Calculated properties

When Cu_i (q = 0) in monoclinic Cu4Y4K2Se9 (space group C2/m, monoclinic) (38-atom host supercell) is calculated with HSE06 hybrid DFT, the computed max. energy gap near E_F is 1.546 eV and the computed energy gap between occupied and unoccupied states is 0.000 eV.